Calculated properties

scandium fluoride (ScF<sub>3</sub>) (R-3c, no. 167) by rev-vdW-DF2 (remark: has imaginary modes) -> nearest-neighbour F-F distance 2.860 Å, minimum F-Sc distance 2.024 Å
ReO3-type TiF<sub>3</sub> by rev-vdW-DF2 (remark: open d shells are described poorly without a U) -> nearest-neighbour F-F distance 2.776 Å, minimum F-Ti distance 1.963 Å
WOF<sub>4</sub> (I4, no. 79) by rev-vdW-DF2 (remark: has imaginary modes) -> nearest-neighbour F-F distance 2.591 Å, minimum F-O distance 2.665 Å, minimum F-W distance 1.859 Å, minimum O-W distance 1.733 Å
platinum fluoride (PtF<sub>5</sub>) (P2<sub>1</sub>/c, no. 14) by rev-vdW-DF2 (remark: open d shells are described poorly without a U) -> nearest-neighbour F-F distance 2.670 Å, minimum F-Pt distance 1.870 Å
calcium fluoride (CaF<sub>2</sub>) (Fm-3m, no. 225), cubic fluorite phase, [100] tensile loading, zero lateral and shear stresses by r2SCAN (remark: past the first instability in r2SCAN) -> minimum F–F distance at maximum stress among atoms that are neighbors in the unstrained crystal 2.73 Å, length of the longest original F–F bond at the stress maximum 4.08 Å, min. Ca-F distance at max. stress (neighbors defined at zero strain) 2.81 Å, largest separation of initially neighbouring calcium and fluorine atoms at the highest stress reached 2.81 Å